First-principles data

compound & symmetry & system & functional & calculated electronic band gap [eV] \\
\hline
NiB & - & slab cut parallel to the (001) plane, thickness of about 9 Å, with substitution of the outermost B by C & PBE & 0.0 \\
Hf₄PtS₈TeSe & - & two-dimensional structure & HSE06 & 0.7 \\
PdPtGeSi & Pm & - & LAK & 0.0 \\
GeAlAsSe & P4/mmm & (110) facet, 10.9 Å thick film & optB88-vdW & 0.0 \\
HfVS₄ & C2/m & two-dimensional structure, layer count 1 & PBE+D3(BJ) & 0.0 \\
AlB2N3 & P3m1 & - & r2SCAN & 3.7 \\
Li4Cd2SnPd & P4/mmm & - & PBEsol & 0.0 \\
TaNbC₂ & R3̄m & (112̄0) facet, 7.9 Å thick film & r2SCAN & 0.0 \\